DFT-r2SCAN run on hexagonal calcium gallium silicide CaGaSi (P-6m2, #187) finished: ρ × λ (worst axis) = 29.1 ×10⁻¹⁶ Ω m²
DFT-r2SCAN run on Sc6AsSe2S3 (C2/m) finished: ρ × λ (worst axis) = 26.2 ×10⁻¹⁶ Ω m²
DFT-r2SCAN run on hexagonal Fe6Ge2Si (P-62m, #189) finished: Fe 3d partial density of states at the Fermi level per eV per Fe atom = 0.41, Ge 4s partial density of states at the Fermi level per eV per Ge atom = 0.027, Ge 4p partial density of states at the Fermi level per eV per Ge atom = 0.12, Si 3p partial density of states at the Fermi level per eV per Si atom = 0.068
r²SCAN+rVV10 run on orthorhombic PtC4N2H16Cl6 (Immm, #71) finished: calculated electronic band gap = 2.44 eV
r²SCAN+U run on monoclinic lithium magnesium uranium oxide Li3Mg2UO6 (C2/m, #12) finished: volume per atom = 10.3 Å³ per atom
DFT-r2SCAN run on tetragonal Ba2Fe2OSe2F2 (I4/mmm, #139) finished: Pugh's ratio B/G = 1.92, compressional wave velocity = 4.51 km s⁻¹, shear sound velocity = 2.50 km s⁻¹, mean acoustic wave velocity = 2.79 km s⁻¹, T_Debye = 310 K, κ_ph,min = 0.74 W m⁻¹ K⁻¹
DFT-HSE06 run on monoclinic rubidium thallium protactinium telluride RbTl2PaTe4 (P2/m, #10) finished: calculated E_g (direct) = 1.33 eV, calculated E_g^SOC = 0.64 eV, calculated smallest direct gap including spin–orbit coupling (SOC) = 1.08 eV
r²SCAN+rVV10 run on rhombohedral barium uranium zirconium sulfide Ba3UZrS6 (R-3c, #167) finished: electron density-of-states effective mass = 2.5 m_0, N_C (300 K) = 1e+20 cm^-3, energy of the next same-spin conduction band above the lowest conduction band = 0.00 eV, energy of the opposite-spin conduction band minimum above the CBM = 0.01 eV, hole effective mass = 1.0 m_0, hole DOS mass m_dh = 3.9 m_0